Simulation summary

Calculations on a slab model of the monoclinic Hf₀.₅Zr₀.₅O₂ (111) surface (P21/c, free-standing, 2 cation layers) (bare, with alternating planes of hafnium and zirconium) with r2SCAN+rVV10 (remark: not checked against measurements) yield a surface stress σs parallel to the 7.29 Å side of the cell (+ tensile, − compressive) of 4.51 N/m, a diagonal component of the surface stress tensor perpendicular to the 7.29 Å lattice vector (tension taken as positive) of 2.68 N/m and a shear surface stress along the 7.29 Å cell edge (absolute value) of 1.19 N/m.